crystal	space group	system	method	remark	work function [eV]
Y2TeSe(110)	P4mm	5.8 Å film	HSE06	-	3.16
AuCuIn4	P4/mmm	(101) surface, 7.4 Å film	PBEsol	-	4.03
Nb2CoSi2(010)	C2/m	7.3 Å film	r2SCAN	-	4.54
HfTaCN(11-20)	P3m1	4.6 Å film	PBEsol	-	3.93
HfAgCuIn	F-43m	(110) surface, 11.5 Å film	optB88-vdW	-	4.72
SmPdP(11-20)	P63/mmc	6.2 Å film	PBEsol	-	3.91
Nb2W8Mo(001)	C2/m	13.7 Å film	r2SCAN	-	3.89
PtAuGa2(110)	Pmc21	9.3 Å film	HSE06	-	4.22
Mg4PdAu2	-	(0001) thin film, about 15 Å thick (on the ordered crystal's own axes), with Cd for the outermost Mg	PBEsol	-	4.10
Sc4CNO2(100)	I4/mmm	9.0 Å film	r2SCAN	-	2.32
Zr2PtSi2Ge(100)	Pmn21	6.0 Å film	PBEsol	-	4.23
TiNb2Ru3(110)	P4/mmm	8.6 Å film	r2SCAN	-	4.44
YScAs(101)	P4/nmm	10.8 Å film	HISS	-	2.78
TaMo2CN2(11-20)	P-6m2	4.3 Å film	HISS	-	4.14
heterogenite-3R (HCoO2)	-	(10-10) facet, 4.1 Å film	PBEsol	-	6.11
In5GaTeSe5	-	neutral In vacancy (site 3 of 5) in a sheet, 36-atom cell	r2SCAN	doubtful	5.72